compound, space group, system, functional, result
CdGa4Bi4O, R3m, -, BEEF-vdW, density of states within about 0.2 eV of the Fermi level 0.131 states/eV per atom
zirconium titanium magnesium selenide Zr3Ti3MgSe2, P-62m, -, r²SCAN+rVV10, density of states within about 0.2 eV of the Fermi level 0.398 states/eV per atom
intermetallic RuPd5, P-62m, -, SCAN+rVV10, density of states within about 0.2 eV of the Fermi level 1.776 states/eV per atom
zinc selenide ZnSe, P63/mmc, -, WC, density of states within about 0.2 eV of the Fermi level 0.169 states/eV per atom; mean Fermi velocity 3.440 10⁵ m/s
lanthanum molybdenum gallium carbide LaMo2Ga2C, P4/mmm, using the LaMo2Si2C cell parameters, PBEsol, density of states within about 0.2 eV of the Fermi level 0.553 states/eV per atom
intermetallic Sc3Cu2Zn3, P-62m, using the Sc3Pd2Zn3 cell parameters, LDA, density of states within about 0.2 eV of the Fermi level 0.935 states/eV per atom
Nb3TiC2Ge2, P3m1, -, HSE03, density of states within about 0.2 eV of the Fermi level 0.414 states/eV per atom
intermetallic CaLaLuZn, I4/mmm, -, PBEsol+U, density of states within about 0.2 eV of the Fermi level 1.132 states/eV per atom